[HSE06 hybrid DFT] Ca2MoO5(100) surface (space group C2), thickness t = 4.3 Å: E_surf = 1.33 J m⁻²
[revTPSS] Ba2YbReO6 (space group Fm-3m): average DOS within approximately ±0.4 eV of the Fermi level = 0.510 states/eV per atom
[r2SCAN meta-GGA] FrGaP (space group Immm), Si substituting for P, 16.7% Si: average DOS within approximately ±0.4 eV of the Fermi level = 0.260 states/eV per atom
[HSE06 hybrid DFT] Cs2NaMnH6(11-20) surface (space group P-3m1), thickness t = 6.2 Å: slab thickness d between the centres of the outermost atoms = 4.822 angstrom, minimum interatomic distance = 1.648 angstrom
[MS1] L12 VPt3, Ta_Pt defect, substitution level 1/24 (remark: doubtful: it includes the strain energy of another functional's geometry): substitution energy = -0.98 eV
[r2SCAN meta-GGA] K2PdNiH6 (space group P-3m1): average DOS within approximately ±0.4 eV of the Fermi level = 0.094 states/eV per atom
[r2SCAN meta-GGA] YScInN3(100) surface (space group P4/nmm), thickness t = 9.9 Å: VBM depth below vacuum = 3.84 eV
[r2SCAN meta-GGA] Ba2MgMoO6 (space group Fm-3m), Ca substituting for Mg, 1 in 4: a = 8.180 angstrom, average distance from the dopant site to its 6 nearest neighbors = 2.209 angstrom, per-atom volume change ΔV/V_0 = 3.186 %